RbLiMoO4 (Cc, monoclinic) / r²SCAN / volume per atom: 18 Å^3/atom
SrGa4Se7 (Pmn2_1, orthorhombic) / HSE06 / volume per atom: 28 Å^3/atom
Gd3TcO7 (Amm2, orthorhombic) / r²SCAN / volume per atom: 13 Å^3/atom
RuGe2 (C2/m) / r²SCAN / volume per atom: 16 Å^3/atom